First-principles data

Calculations on a Ni dopant on a Si site (Ni(Si)) in orthorhombic disilicon dinitride oxide in #36 (charge +1, spin 5/2, about C1 symmetry, nucleus: Ni with 1 O at 1.75 Å and 3 N at 1.85 to 1.89 Å, part of the defect and with the most spin) with PBEsol on HSE06 geometries (remark: not checked against measurements; the sign means little, as η is near 1) yield a NQCC of ⁶¹Ni of -16.7 MHz.
With DD-PBE0 on HSE06 geometries, we obtain for a Ni dopant on a Ti site (Ni(Ti)) in anatase (titanium dioxide) (charge +2, spin 1, about C2 symmetry, nucleus: Ni with 6 O at 1.84 to 1.86 Å, part of the defect, 1.84 Å from the atom with the most spin) (remark: not checked against measurements; a lower, rearranged state exists) a NQCC of ⁶¹Ni of -16.3 MHz.
With HSE, we obtain for a Ni dopant on a Zr site (Ni(Zr)) in baddeleyite (zirconia) (charge -1, spin 1/2, about C1 symmetry, nucleus: Ni with 6 O at 1.86 to 2.19 Å, part of the defect and with the most spin) (remark: not checked against measurements) a NQCC of ⁶¹Ni of -32.5 MHz and a nuclear quadrupole coupling asymmetry η of 0.23.